Simulation summary

We ran r2SCAN+rVV10 on the band of the antisymmetric Si-O stretch of O bonded to two Si (one mode per cell) at the reacting site after the step O-H* + SiPh(OMe)3 → O-SiPh(OMe)2* + MeOH on SiO₂(101) (α-cristobalite, 4.9 single silanols/nm²) (cell covering 1.6 square nanometres) (remark: the product may have lower forms) and found that its average bond length for the stretching mode is 1.613 Å, its Cartesian interatomic force constant along the bond is 26.7 eV/Å² and its participation of the named motion in the band is 54 %. We ran rev-vdW-DF2 on the band of the antisymmetric Si-C stretch of CH3 bonded to Si (mixed with the rock of CH3 bonded to Si; one mode per cell) at the reacting site after the step SiMe3(NMe2) → SiMe3* + NMe2* on clean alpha-Al₂O₃ (0001) (cell covering 1.4 square nanometres) (remark: the product may have lower forms) and found that its average bond length for the stretching mode is 1.875 Å. When the band of the Si-N stretch of NH2 bonded to Si (mixed with the motion of the slab's own bonds; rock of NH2 bonded to Si; one mode per cell) at the reacting site after the step N-MoF5* + N2H4 → N-MoF4(NHNH2)* + HF (earlier: MoF6 binds at N-H and loses F as HF; one surface proton had also moved) on β-Si₃N₄(0001) with surface densities of 6.0 nm⁻² for NH₂ and 6.0 nm⁻² for NH (cell covering 1.5 square nanometres) is calculated with r2SCAN+rVV10 (remark: the product may have lower forms), the average bond length for the stretching mode is 1.704 Å, the Cartesian interatomic force constant along the bond is 23.1 eV/Å² and the participation of the named motion in the band is 48 %. When the band of the Si-N stretch of NH2 bonded to Si (mixed with the motion of the slab's own bonds; one mode per cell) at the reacting site after the step N-H* + MoO2Cl2 → N-MoO2Cl* + HCl on Si(100)-(2×1), with one NH2 and one H on each dimer, and every NH2 on the same side of the row (1.2 nm² cell) is calculated with DFT-PBEsol (remark: the product may have lower forms), the average bond length for the stretching mode is 1.775 Å. We ran rev-vdW-DF2 on the band of the Hf-O stretch of OH bonded to Hf (mixed with the torsion of OH bonded to Hf; 2 modes per cell) at the reacting site before the step O-H* + HfI4 → O-HfI3* + HI on hydroxylated (1̄11) surface of monoclinic HfO₂ with 2.3 terminal OH/nm² and 2.3 bridging OH/nm² (cell covering 1.3 square nanometres) and found that its average bond length for the stretching mode is 2.050 Å. We ran rev-vdW-DF2 on the band of the antisymmetric C-H stretch of CH3 bonded to N (6 modes per cell) at the reacting site after the step Ge-H* + Hf(NEtMe)4 → Ge-Hf(NEtMe)3* + HNEtMe on Ge(100)-(2×1), with one H on each dimer atom (1.3 nm² cell) (remark: the product may have lower forms) and found that its average bond length for the stretching mode is 1.109 Å.